First-principles data

## near-interface As vacancy at Al$_{2}$O$_{3}$ on cation-terminated In$_{0.5}$Ga$_{0.5}$As(001), In$_{0.5}$Ga$_{0.5}$As side of interface 2 between the lower cation-terminated In$_{0.5}$Ga$_{0.5}$As(001) surface and Al$_{2}$O$_{3}$, depth 4.8 Å, site bonded to 2 Ga and 2 In
HSE06 results
remark: one site in one model; one charge is only metastable; this method missed its lab check; includes rebonding
trap energy E$_{T}$ − E$_{v}$ in In$_{0.5}$Ga$_{0.5}$As band-edge reference, vertical transition +2 → +1: 0.42 eV
Franck-Condon relaxation energy in charge state +1 after the vertical transition from +2: 0.89 eV
mass-weighted displacement ΔQ between charge states +2 and +1: 15.8 amu^½ Å